Calculated properties

cubic Cs2NaWF6 [Fm-3m]
functional: SOGGA
remark: doubtful: the average over energy may be far from the value at the Fermi level itself, and can even change the other way
density of states within about 0.4 eV of the Fermi level: 0.836 states/eV per atom

trigonal BaRuPtO6 [P312]
functional: r²SCAN
density of states within about 0.2 eV of the Fermi level: 0.363 states/eV per atom
spin polarisation near the Fermi level: 98.72 %
largest spin moment on one atom: 1.307 μB

monoclinic ordered Sn0.0625Ge0.75Si0.1875 [Pm], neutral Ge antisite on the Si site (Ge_{Si}) (site 3 of 3), 32-atom cell
functional: optB88-vdW
calculated gap between filled and empty levels: 0.000 eV

M-yttrium tantalate, Cu dopant on a Ta site (Cu_{Ta}), 25% Cu
functional: HSE06
remark: doubtful: the cells may differ in a second way, such as a distortion that only some of them made, so their differences needn't come from the stated change
calculated gap between filled and empty levels: 2.299 eV

tetragonal ordered Hf0.5Zr0.5NbSn [I4mm], Al dopant on a Sn site (Al_{Sn}) (next to 4 Hf, 4 Nb and 1 Zr), 1 in 10
functional: r²SCAN
density of states within about 0.4 eV of the Fermi level: 0.593 states/eV per atom

monoclinic BiMnSe3 [P21/m], (010) surface, 12.7 Å film
functional: HSE06
density of states within about 0.2 eV of the Fermi level: 0.209 states/eV per atom
spin polarisation near the Fermi level: 98.20 %
largest spin moment on one atom: 3.874 μB

tetragonal HfTa2MoC4 [I-4m2]
functional: EV93
density of states within about 0.4 eV of the Fermi level: 0.373 states/eV per atom

CaGe2O5 [P-1]
functional: evGW0@r2SCAN
onset of strong absorption (10 per μm): 6.447 eV
reflectance at 589 nm: 8.669 %
refractive index at 589 nm: 1.835
extinction coefficient at 589 nm: 0.000
refractive index at 193 nm: 2.185
extinction coefficient at 193 nm: 0.144